With r2SCAN+D4, we obtain for GeBi2Se [No. 139] a D_calc of 8.45 g/cc, an energy relative to the most stable decomposition products of 259 meV atom⁻¹ and a density of states at the Fermi level of 0.43 per eV per atom.
With r2SCAN, we obtain for HfMn2C2 [No. 164] a D_calc of 9.73 g/cc, an energy relative to the most stable decomposition products of 116 meV atom⁻¹, an atomisation energy per atom of 5.97 eV per atom and a density of states at the Fermi level of 0.36 per eV per atom.
With r2SCAN, we obtain for CrTa2O7 [No. 119] a D_calc of 6.81 g/cc, an energy relative to the most stable decomposition products of 77 meV atom⁻¹, an atomisation energy per atom of 6.67 eV per atom and a density of states at the Fermi level of 0.08 per eV per atom.
With r2SCAN, we obtain for Fe2B3 [No. 63] a D_calc of 6.11 g/cc, an energy relative to the most stable decomposition products of 110 meV atom⁻¹, an atomisation energy per atom of 5.68 eV per atom and a density of states at the Fermi level of 0.36 per eV per atom.
With r2SCAN, we obtain for Y2MgO4 [No. 12] a D_calc of 4.81 g/cc, an energy relative to the most stable decomposition products of 89 meV atom⁻¹ and an atomisation energy per atom of 6.57 eV per atom.
Calculations on CaHgO2 [No. 166] (no spin) with r2SCAN yield a D_calc of 6.56 g/cc and an atomisation energy per atom of 3.98 eV per atom.
With r2SCAN+rVV10, we obtain for Hg2SnSe2 [R-3m] (no spin) a D_calc of 9.03 g/cc, an atomisation energy per atom of 2.31 eV per atom and a density of states at the Fermi level of 0.423 per eV per atom.
Calculations on platinic oxide (PtO2) [No. 162] with r2SCAN yield a D_calc of 11.76 g/cc and an atomisation energy per atom of 4.31 eV per atom. Experimentally, PtO2 (P-3m1) has a density of 10.2 g/cm³.